Calculated properties

PET-OMat-S (machine-learned potential) gives a neutral Na-on-K antisite in KNaLi2Se2 in P4mm (24-atom cell, from the pure elements) an E$_{form}$ of 0.13 eV.